First-principles data

With PBEsol, we obtain for a ruthenium atom occupying a magnesium lattice site (Ru_Mg) in hexagonal MgB2 (substitution level 1/18) a substitution energy of -0.61 eV.
With PBEsol, we obtain for a tantalum atom occupying a titanium lattice site (Ta_Ti) in cubic TiAuAl (space group F-43m) (substitution level 1/8) a substitution energy of 1.54 eV.
With AM05, we obtain for a hafnium atom occupying a niobium lattice site (Hf_Nb) in palmierite-type Ba3Nb2O8 (space group R-3m) (substitution level 1/4) a substitution energy of 1.71 eV.
With PBEsol, we obtain for a phosphorus atom occupying a selenium lattice site (P_Se) in tetragonal Ba4BiSe2 (space group I41/amd) (substitution level 1/8) a substitution energy of 1.22 eV.
With vdW-DF2, we obtain for a lanthanum atom occupying a titanium lattice site (La_Ti) in monoclinic TiS3 (space group P21/m) (substitution level 1/8) (remark: doubtful: it includes the strain energy of another functional's geometry) a substitution energy of -0.79 eV.
Calculations on Al substituting for Cd (site 2 of 2) in Mg2Cd3S5 (space group R-3m) (1 in 9) with PBEsol (remark: doubtful) yield a substitution energy of -0.46 eV.
Calculations on Pt substituting for Ni in Ni2Si3 (space group P63/mmc) (1 in 12) with HSE06 yield a substitution energy of -0.43 eV.
With PET-OMAD-S (machine-learned potential), we obtain for an antimony atom occupying a tin lattice site (Sb_Sn) in rhombohedral Nb3Mo3SnGe (space group R3) (substitution level 1/4) a substitution energy of -0.27 eV.
With HSE06+D3(BJ), we obtain for a tungsten atom occupying a tantalum lattice site (W_Ta) in monoclinic Ta2PdS6 (space group C2/m) (substitution level 1/6) a substitution energy of 2.14 eV.
Calculations on Ta substituting for Mo in Rb3NaMo2O8 (space group P-3m1) (1 in 6) with HSE06 (remark: doubtful: it includes the strain energy of another functional's geometry) yield a substitution energy of 0.88 eV.
Calculations on a gallium atom occupying a tin lattice site (Ga_Sn) in monoclinic Pd6SnBi2 (space group Cm) (substitution level 1/4) with optB88-vdW (remark: doubtful: it includes the strain energy of another functional's geometry) yield a substitution energy of -0.33 eV.
Calculations on Ca substituting for Ba in rhombohedral BaTiO3 (space group R3m) (1 in 9) with SevenNet-0 (machine-learned potential) yield a substitution energy of 0.23 eV.
With HSE06, we obtain for a calcium atom occupying a scandium lattice site (Ca_Sc) (site 1 of 2) in tetragonal Sc2GaAl3N6 (space group P4mm) (substitution level 1/8) (remark: doubtful: it includes the strain energy of another functional's geometry) a substitution energy of 5.29 eV.
With PBEsol, we obtain for In substituting for Sn in SnGe3SeTe3 (space group Pm) (1 in 4) a substitution energy of 0.11 eV.
With PBEsol, we obtain for a zinc atom occupying an indium lattice site (Zn_In) (6-fold site) in orthorhombic Ba2In2O5 (substitution level 1/8) a substitution energy of 2.00 eV.
With PBEsol, we obtain for an arsenic atom occupying a sulfur lattice site (As_S) (site 3 of 4) in triclinic Cd5HgS4Te2 (space group P1) (substitution level 1/16) a substitution energy of 1.86 eV.
With PBEsol, we obtain for a lead atom occupying a phosphorus lattice site (Pb_P) (site 1 of 2) in hexagonal CaP (space group P-62m) (substitution level 1/18) a substitution energy of 2.45 eV.
With PBEsol, we obtain for a sulfur atom occupying a selenium lattice site (S_Se) (next to 2 Ca and 4 La) in orthorhombic CaLa3Se4 (space group Cmmm) (substitution level 1/16) a substitution energy of -0.34 eV.
With PET-OMat-S (machine-learned potential), we obtain for a lithium atom occupying a magnesium lattice site (Li_Mg) in cubic MgPt6Pd (space group Fm-3m) (substitution level 1/4) a substitution energy of 0.61 eV.
Calculations on a niobium atom occupying an aluminum lattice site (Nb_Al) in gamma′-Ni3Al (space group Pm-3m) (substitution level 1/8) with PET-OMat-S (machine-learned potential) yield a substitution energy of 0.24 eV.
With HSE06, we obtain for a lithium atom occupying a zinc lattice site (Li_Zn) in chalcopyrite ZnSiN2 (substitution level 1/8) (remark: doubtful: it includes the strain energy of another functional's geometry) a substitution energy of 1.57 eV.
With MACE-MPA-0 (machine-learned potential), we obtain for a carbon atom occupying an oxygen lattice site (C_O) in fluorite CeO2 (substitution level 1/32) a substitution energy of 8.25 eV.
With rVV10, we obtain for Ta substituting for Nb (site 2 of 2) in Nb2Mo2S3Se5 (space group P3m1) (1 in 6) a substitution energy of 0.11 eV.
Calculations on an indium atom occupying a gallium lattice site (In_Ga) in tetragonal Ga4GeSb2Te (space group I-42m) (substitution level 1/16) with HSE06 (remark: doubtful: it includes the strain energy of another functional's geometry) yield a substitution energy of 0.17 eV.
With PET-OMat-S (machine-learned potential), we obtain for an iodine atom occupying a selenium lattice site (I_Se) in tetragonal CsCo2Se2 (space group I4/mmm) (substitution level 1/10) a substitution energy of 1.18 eV.
With PBEsol, we obtain for Na substituting for Ag in Ag3SO4F (space group P-43m) (1 in 12) a substitution energy of -3.63 eV.
Calculations on a hafnium atom occupying a scandium lattice site (Hf_Sc) (site 3 of 3) in rhombohedral Y2Sc3In2N7 (space group R3m) (substitution level 1/9) with HSE06 (remark: doubtful: it includes the strain energy of another functional's geometry) yield a substitution energy of 0.05 eV.
With r2SCAN+SOC, we obtain for Zn substituting for Ga in Ti4GaC2S (space group P-6m2) (1 in 4) a substitution energy of 0.93 eV.
Calculations on a copper atom occupying a zinc lattice site (Cu_Zn) (site 3 of 3) in orthorhombic CdZn6O7 (space group Imm2) (substitution level 1/12) with r2SCAN yield a substitution energy of 2.43 eV.
Calculations on K substituting for Sr in SrAgCu2Sb2 (space group P-3m1) (1 in 4) with r2SCAN yield a substitution energy of 1.46 eV.
Calculations on Au substituting for Rh in NbRhSi (space group Pnma) (1 in 8) with PBEsol yield a substitution energy of 1.60 eV.
Calculations on an arsenic atom occupying a selenium lattice site (As_Se) in rhombohedral Sn3Ge4SeTe6 (space group R3m) (substitution level 1/4) with SG4 (remark: doubtful: it includes the strain energy of another functional's geometry) yield a substitution energy of 0.69 eV.